crystal  space group  method  result
Ca3Fe2Si3O12  Ia-3d  r²SCAN+U  net moment 0.0 μB/atom
TlAgW2O8  P2  HSE06  calculated band gap 1.8 eV
OsO2F  C2  r²SCAN+rVV10  lead of parallel spins over the best other order -65 meV per magnetic atom
Cs7KPdP  Pm  r²SCAN  energy of formation -0.2 eV/atom